{"compound": "hafnon (HfSiO4)", "system": "Fe_Hf defect, spin magnetic moments of 6 and 5 μB in charge states 0 and -1, respectively", "method": "HSE06 hybrid DFT", "remark": "the spin is unsure; from an extrapolated curve; such barriers missed their lab check, and real ones can be far lower", "hole capture barrier E_b (classical, CCD, initial charge state q = -1) [eV]": 0.03, "Marcus barrier height for hole trapping at the defect with charge -1 [eV]": 0.06}
{"compound": "anatase TiO2", "space_group": "I41/amd", "system": "N_O defect, spin magnetic moments of 1 and 0 μB in charge states 0 and -1, respectively", "method": "HSE06 hybrid DFT", "remark": "one charge is never the lowest (negative U); the host also self-traps holes; such barriers missed their lab check, and real ones can be far lower", "hole capture barrier E_b (classical, CCD, initial charge state q = -1) [eV]": 0.09, "Marcus barrier height for hole trapping at the defect with charge -1 [eV]": 0.07}
{"compound": "baddeleyite (ZrO2)", "system": "N_i defect, spin magnetic moments of 0 and 1 μB in charge states -1 and -2, respectively", "method": "r2SCAN meta-GGA", "remark": "a lower electronic state was found; one charge is never the lowest (negative U); one vibration describes it poorly; the host also self-traps holes; such barriers missed their lab check, and real ones can be far lower", "hole capture barrier E_b (classical, CCD, initial charge state q = -2) [eV]": 0.20}
{"compound": "low quartz (SiO2)", "system": "Sn_Si–S_O pair, spin magnetic moments of 1 and 0 μB in charge states +1 and 0, respectively", "method": "DD-r²SCAN", "remark": "such barriers missed their lab check, and real ones can be far lower", "hole capture barrier E_b (classical, CCD, initial charge state q = 0) [eV]": 0.94, "Marcus barrier height for hole trapping at the defect with charge 0 [eV]": 0.59}
{"compound": "ZnO", "system": "As_O defect, M_tot = 0 μ_B at q = +5, M_tot = 1 μ_B at q = +4, metastable state at q = +5", "method": "HSE06 hybrid DFT", "remark": "it has rearranged away from the named sites; one charge is never the lowest (negative U); the same atoms are lower as another defect; an unsure charge correction; one vibration describes it poorly; such barriers missed their lab check, and real ones can be far lower", "hole capture barrier E_b (classical, CCD, initial charge state q = +4) [eV]": 0.60}
{"compound": "beta-Si3N4", "system": "H_i–O_N pair, at the N site with 3 Si neighbors (average distance 1.74 Å), spin moment 0 μB in the -2 charge state and 1 μB in the -3 charge state, with the -2 charge state in a metastable structure", "method": "r2SCAN meta-GGA", "remark": "it has rearranged away from the named sites; one charge is never the lowest (negative U); the pair isn't bound at some charges; such barriers missed their lab check, and real ones can be far lower", "E_b,n (classical, CC diagram, q = -2 before capture) [eV]": 0.25}
{"compound": "GaAs", "system": "Cu_Ga defect, spin magnetic moments of 1 and 0 μB in charge states -1 and -2, respectively", "method": "HSE06 hybrid DFT", "remark": "such barriers missed their lab check, and real ones can be far lower", "E_b,n (classical, CC diagram, q = -1 before capture) [eV]": 1.14, "Marcus barrier height for electron trapping at the defect with charge -1 [eV]": 1.36, "Marcus barrier height for hole trapping at the defect with charge -2 [eV]": 0.45}
{"compound": "monoclinic HfO2", "space_group": "P21/c", "system": "interstitial Ni, net spin 1 μB at charge +1 and 0 μB at charge 0", "method": "HSE06 hybrid DFT", "remark": "a lower electronic state was found; one vibration describes it poorly; such barriers missed their lab check, and real ones can be far lower", "E_b,n (classical, CC diagram, q = +1 before capture) [eV]": 0.30, "Marcus barrier height for electron trapping at the defect with charge +1 [eV]": 0.07}